Computed values

## interstitial H in amorphous In-Hf oxide (In:Hf = 5:1), Fermi level at the conduction band minimum, against ½H2
HSE06 (relaxed in HSE06) results
remark: a learned potential made the glass; not checked against measurements
spread (σ) between samples of the formation energy at the lowest-energy site, charge state +1: 0.16 eV
σ(E_f) across samples (lowest-energy site, q = -1, only the hydride for q = -1): 0.14 eV